- CdI2-type ZrSe2, mobile electrons: HSE06 with spin–orbit coupling highest power factor over relaxation time (300 K) 21 ×10¹⁰ W/(m K² s), highest power factor over relaxation time (600 K) 64 ×10¹⁰ W/(m K² s), highest power factor over relaxation time (900 K) 110 ×10¹⁰ W/(m K² s)
- YOF (Pnma, No. 62), hole-type charge carriers: r2SCAN with spin–orbit coupling Seebeck coefficient at 900 K (doping 1e+18 per cm³) 865 μV/K, Seebeck coefficient at 900 K (doping 1e+19 per cm³) 667 μV/K, Seebeck coefficient at 900 K (doping 1e+20 per cm³) 469 μV/K, Seebeck coefficient at 900 K (doping 1e+21 per cm³) 274 μV/K
- EuBi2O4I (P4/mmm): DFT-r2SCAN formation energy -1.9 eV/atom
- PdP3 (Im-3, No. 204): DFT-r2SCAN superconducting gap 0.97 meV, gap spread 42 %, London penetration depth 100 nm, coherence length 36 nm, Sommerfeld coefficient with phonon enhancement 8.4 mJ/(K² mol of formula units), states of both spins at Fermi level 0.54 per eV per atom